Simulation summary

Task: estimate the r²SCAN+rVV10 result for BaGaBi2 (P4/mmm).
Answer: electric field gradient Vzz at Ba -2.35 ×10²¹ V/m², EFG asymmetry (Ba) 0.00, magnitude of e²qQ/h at the Ba site 13.4 MHz, highest zero-field quadrupole resonance frequency of the Ba nuclei 6.70 MHz, electric field gradient Vzz at Ga 3.10 ×10²¹ V/m² and EFG asymmetry (Ga) 0.00

Q: What does r²SCAN+U+rVV10 give for dicesium tetrabromocuprate (Pnma)?
A: The mean Bader charge on cesium atoms is 0.85 e, the mean Bader charge on copper atoms is 0.77 e and the mean Bader charge on bromine atoms is -0.62 e.

Task: estimate the DFT-HSE06 result for In4Ti3Br12 (Cm).
Answer: calculated direct band gap 1.78 eV

Task: estimate the DFT-r2SCAN result for dimagnesium titanate (Pbam).
Answer: electron effective mass 2.30 mₑ

Task: estimate the DFT-r2SCAN result for ZrRhPdCu (F-43m).
Answer: real part ε1 of the complex permittivity for 633 nm light 0.71 and imaginary part of the dielectric function at 633 nm 20

Q: What does DFT-r2SCAN give for MgRh2In (Fm-3m)?
A: The shear elastic modulus is 79.7 GPa, the modulus of elasticity is 204 GPa, the Poisson's ratio (μ) is 0.28, the mass density is 9.20 g/cc, the bulk modulus is 155 GPa and the universal elastic anisotropy (AU) is 0.26.

Q: What does DFT-r2SCAN give for Ag5Al3 (P-1)?
A: The volume-normalized absorption cross section of a small nanosphere in water (400–700 nm) is 13 μm²/μm³ and the volume-normalized absorption cross section of a small nanosphere in water (700–1350 nm) is 3.5 μm²/μm³.

Q: What does r²SCAN+rVV10 give for Au2SeCl2 (P-1)?
A: The electric field gradient Vzz at Se is 23.6 ×10²¹ V/m² and the EFG asymmetry (Se) is 0.43.

Q: What does r²SCAN+rVV10 give for BaRuP (P4/nmm)?
A: The shear elastic modulus is 20.5 GPa, the modulus of elasticity is 52.9 GPa, the Poisson's ratio (μ) is 0.29, the mass density is 5.54 g/cc, the bulk modulus is 34.0 GPa and the universal elastic anisotropy (AU) is 15.

Task: estimate the r²SCAN+U result for Na3ScCr2O6 (C2/m).
Answer: minimum Cr–O interatomic distance 2.03 angstrom, minimum Sc–O interatomic distance 2.10 angstrom and minimum Na–O interatomic distance 2.32 angstrom

Task: estimate the DFT-r2SCAN result for Hf3Co2Pd2As4 (Pm).
Answer: V/N 17 A^3/atom

Task: estimate the DFT-r2SCAN result for Cu3TiS4 (P-43m).
Answer: magnetic moment 0.1 μB per atom

Q: What does DFT-r2SCAN give for Y7Sc (Fm-3m)?
A: The electric field gradient Vzz at Sc is 0.30 ×10²¹ V/m², the EFG asymmetry (Sc) is 0.00, the magnitude of e²qQ/h at the Sc site is 1.62 MHz and the highest zero-field quadrupole resonance frequency of the Sc nuclei is 0.348 MHz.

Task: estimate the DFT-r2SCAN result for ordered Zr0.25Ti0.75Fe (P4/mmm).
Answer: minimum Ti–Fe interatomic distance 2.62 angstrom and minimum Zr–Fe interatomic distance 2.69 angstrom

Task: estimate the DFT-r2SCAN result for MgAuGe (F-43m).
Answer: volume-normalized absorption cross section of a small nanosphere in water (400–700 nm) 23 μm²/μm³ and volume-normalized absorption cross section of a small nanosphere in water (700–1350 nm) 6.1 μm²/μm³

Q: What does r²SCAN + SOC give for Al2CrS4 (Imma)?
A: The magnetocrystalline anisotropy constant is 0.38 MJ/m³ and the magnetocrystalline anisotropy energy is 0.31 meV per magnetic atom.